* Zr3V2C5 (R-3m), Hf substituting for Zr (site 2 of 2), 1 in 12: DFT-r2SCAN (remark: doubtful: the cells may differ in a second way, such as a distortion that only some of them made, so their differences needn't come from the stated change) density of states N(E) averaged over approximately E$_{F}$ ± 0.4 eV 0.275 states/eV per atom
* Ta$_{3}$WTi$_{2}$C$_{6}$ (P-1), neutral missing titanium atom (V$_\text{Ti}$), 24 atoms/cell: DFT-PBEsol density of states N(E) averaged over approximately E$_{F}$ ± 0.4 eV 0.286 states/eV per atom
* Zr5InPb3 (P63/mcm), Na substituting for Zr (7-fold site), 1 in 20: DFT-r2SCAN density of states N(E) averaged over approximately E$_{F}$ ± 0.4 eV 0.666 states/eV per atom
* TiNbPd$_{2}$Si$_{2}$ (Pmn2$_{1}$), arsenic on the silicon site (As$_\text{Si}$) (next to 2 Nb, 4 Pd and 3 Ti), 25% As doping: WC (remark: doubtful: the average over energy may be far from the value at the Fermi level itself, and can even change the other way) density of states N(E) averaged over approximately E$_{F}$ ± 0.4 eV 0.613 states/eV per atom